First-principles data

## rhombohedral ordered InP₀.₆As₀.₄ (R3m, No. 160), +1.5% [0001] uniaxial strain, lateral dimensions fixed
DFT (PBEsol) results
mean NN distance: 2.585 Å
shortest center-to-vertex distance in the P coordination polyhedron: 2.567 Å
first-shell P bond distance (max.): 2.577 Å

## alpha-boron suboxide, -4.5% [0001] uniaxial strain, lateral dimensions fixed
DFT (r2SCAN) results
mean NN distance: 1.555 Å
shortest center-to-vertex distance in the O coordination polyhedron: 1.491 Å
first-shell O bond distance (max.): 1.491 Å

## trigonal hafnium niobium nitride (HfNbN₂) (P3m1, No. 156), fixed TaNbN₂ cell
DFT (PBE) results
mean NN distance: 2.019 Å
average nearest-neighbor distance at the 4-coordinate Hf site: 2.081 Å

## trigonal Cl1 Na2 O8 P1 (P3, No. 143), +3% [0001] uniaxial strain, lateral dimensions fixed
DFT (PBEsol) results
mean NN distance: 1.621 Å
shortest center-to-vertex distance in the Cl coordination polyhedron: 1.455 Å
first-shell Cl bond distance (max.): 1.455 Å

## trigonal Cd2 Mg1 S1 Se2 (P3̄m1, No. 164), fixed MgPb₂SSe₂ cell
DFT (PBE) results
mean NN distance: 2.936 Å
average nearest-neighbor distance at the 6-coordinate Cd site: 2.974 Å

## HfZrTi2Si8 (Cm), +1% biaxial strain in the (001) plane, other dimensions held
DFT (PBE) results
mean NN distance: 2.559 Å
shortest center-to-vertex distance in the Si coordination polyhedron: 2.422 Å
first-shell Si bond distance (max.): 2.821 Å

## Ba2ZrTiO6 (Pmm2), on the lattice of Pb2ZrTiO6
DFT (PBE) results
mean NN distance: 2.173 Å
Ba-site bond distance averaged over the first neighbor shell: 2.868 Å

## monoclinic ordered Hf₀.₅Zr₀.₂₅Ti₀.₂₅O₂ (P2/m, No. 10), +1.5% [001] uniaxial strain, lateral dimensions fixed
DFT (PBEsol) results
mean NN distance: 2.036 Å
shortest center-to-vertex distance in the Hf coordination polyhedron: 2.065 Å
first-shell Hf bond distance (max.): 2.098 Å

## InGaAl4As6 (C222), +2.4% biaxial strain in the (001) plane, other dimensions held
DFT (r2SCAN) results
mean NN distance: 2.512 Å
shortest center-to-vertex distance in the In coordination polyhedron: 2.647 Å
first-shell In bond distance (max.): 2.647 Å

## TaNb2B2 (P4/mbm), +4.5% biaxial strain in the (001) plane, other dimensions held
DFT (r2SCAN) results
mean NN distance: 2.307 Å
shortest center-to-vertex distance in the Ta coordination polyhedron: 2.642 Å
first-shell Ta bond distance (max.): 2.901 Å

## monoclinic silver lithium oxide (AgLi₇O₄) (Cm, No. 8), fixed NaLi₇O₄ cell
DFT (PBEsol) results
mean NN distance: 1.937 Å
average nearest-neighbor distance at the 10-coordinate Ag site: 2.413 Å

## gold indium sulfide (AuInS₂), atomically thin sheet, fixed AuInSe₂ cell
DFT (PBE) results
mean NN distance: 2.549 Å
vertical height h between the lowest and highest atoms: 3.398 Å
S-site bond distance averaged over the first neighbor shell: 2.574 Å

## monoclinic Ge1 Ir1 Ni1 Si1 (Pm, No. 6), fixed CoNiGeSi cell
DFT (PBEsol) results
mean NN distance: 2.281 Å
average nearest-neighbor distance at the 10-coordinate Ir site: 2.534 Å

## MgGeSe2, sheet
DFT (PBEsol) results
mean NN distance: 2.526 Å
vertical height h between the lowest and highest atoms: 4.661 Å
a: 4.055 Å
average nearest-neighbor distance at the 4-coordinate Mg site: 2.524 Å

## rhombohedral ordered PbS₀.₂₅Se₀.₂₅Te₀.₅ (R3m, No. 160), (0001) plane strained biaxially by +3%, remaining dimensions unchanged
DFT (LDA) results
mean NN distance: 3.109 Å
shortest center-to-vertex distance in the Se coordination polyhedron: 3.081 Å
first-shell Se bond distance (max.): 3.105 Å

## orthorhombic titanium niobium oxide (TiNbO₄) (Cmmm, No. 65), under +1.5% shear between [001] and [010]
DFT (PBEsol) results
mean NN distance: 1.982 Å
shortest center-to-vertex distance in the Ti coordination polyhedron: 1.970 Å
first-shell Ti bond distance (max.): 1.988 Å

## monoclinic molybdenum chromium boride (MoCrB₈) (C2/m, No. 12), +1.6% [010] uniaxial strain, lateral dimensions fixed
DFT (PBEsol) results
mean NN distance: 1.829 Å
shortest center-to-vertex distance in the B coordination polyhedron: 1.744 Å
first-shell B bond distance (max.): 2.279 Å

## tetragonal lanthanum lutetium indium oxide (LaLuIn₂O₆) (I4̄2m, No. 121), fixed LaLuSc₂O₆ cell
DFT (r2SCAN) results
mean NN distance: 2.122 Å
average nearest-neighbor distance at the 6-coordinate In site: 2.073 Å

## Ta2MoS6, sheet
DFT (PBEsol) results
mean NN distance: 2.423 Å
vertical height h between the lowest and highest atoms: 3.163 Å
a: 3.246 Å
b: 16.86 Å
average nearest-neighbor distance at the 6-coordinate Ta site: 2.446 Å

## tetragonal tantalum tungsten carbide (TaWC₂) (P4/mmm, No. 123), fixed TaNbC₂ cell
DFT (PBE) results
mean NN distance: 2.238 Å
average nearest-neighbor distance at the 6-coordinate W site: 2.240 Å

## Ge1 S6 Ta1 V1, atomically thin sheet, fixed SnTaVS₆ cell
DFT (LDA) results
mean NN distance: 2.376 Å
vertical height h between the lowest and highest atoms: 2.677 Å
average nearest-neighbor distance at the 6-coordinate Ge site: 2.455 Å

## trigonal Mo1 S3 Se1 Ta1 (P3m1, No. 156), +2% [11̄00] uniaxial strain, lateral dimensions fixed
rev-vdW-DF2 results
mean NN distance: 2.469 Å
shortest center-to-vertex distance in the Ta coordination polyhedron: 2.454 Å
first-shell Ta bond distance (max.): 2.601 Å

## tetragonal manganese zinc tin carbide (Mn₆ZnSnC₂) (P4/mmm, No. 123), +3.6% [100] uniaxial strain, lateral dimensions fixed
DFT (PBEsol) results
mean NN distance: 2.079 Å
shortest center-to-vertex distance in the C coordination polyhedron: 1.898 Å
first-shell C bond distance (max.): 1.977 Å

## hexagonal zirconium titanium telluride (Zr₆TiTe₂) (P6̄2m, No. 189), fixed Zr₆FeTe₂ cell
DFT (PBEsol) results
mean NN distance: 2.805 Å
average nearest-neighbor distance at the 6-coordinate Ti site: 2.629 Å